DFT results

crystal  space group  method  remark  mixing energy relative to YScInN₃ and YScGaN₃ in the Imm2 structure [meV atom⁻¹]
Y₂Sc₂InGaN₆  C2  DFT-LDA  doubtful: it includes the strain energy of another functional's geometry  2.807